Computed values

* O at the (21-31) twin boundary in hcp Ru, interstitial, 1.07 solute atoms per nm²: r²SCAN + Landauer transport (remark: this method missed its lab check on pure metals' clean boundaries; may not be converged) increase in resistance-area product over the clean boundary 0.056 fΩ m², AR 0.823 fΩ m², ⟨R⟩, average electron reflection probability 55.5 %, Landauer–Büttiker conductance per unit area 0.6747 ×10¹⁵ S/m²
* Mn at the Σ5 (210)[001] symmetric tilt grain boundary in bcc Mo, substituting for Mo, 1.13 solute atoms per nm²: LDA + Landauer transport (remark: the same calculation in r2SCAN missed its lab check on pure metals' clean boundaries; what a magnetic solute adds depends strongly on the functional; the functionals differ on the solute's moment; may not be converged; its magnetic state is unsure) increase in resistance-area product over the clean boundary -0.028 fΩ m², AR 0.865 fΩ m², ⟨R⟩, average electron reflection probability 52.3 %, Landauer–Büttiker conductance per unit area 0.6046 ×10¹⁵ S/m²
* Mo at the Σ3 (111)[1-10] symmetric tilt grain boundary (coherent twin) in fcc Cu, substituting for Cu, 3.01 solute atoms per nm²: r²SCAN + Landauer transport (remark: this method missed its lab check on pure metals' clean boundaries; the solute hardly binds there; the solute's site lies off the boundary plane; may not be converged) increase in resistance-area product over the clean boundary 0.889 fΩ m², AR 0.914 fΩ m², ⟨R⟩, average electron reflection probability 50.5 %, Landauer–Büttiker conductance per unit area 0.5526 ×10¹⁵ S/m²
* Si substituting for Ni at the Σ3 (111)[1-10] symmetric tilt grain boundary in CsCl-type NiAl, 3.52 solute atoms per nm²: r²SCAN + Landauer transport (remark: this method missed its lab check on pure metals' clean boundaries; may not be converged) increase in resistance-area product over the clean boundary 0.38 fΩ m², AR 1.08 fΩ m², ⟨R⟩, average electron reflection probability 53.9 %, Landauer–Büttiker conductance per unit area 0.4991 ×10¹⁵ S/m²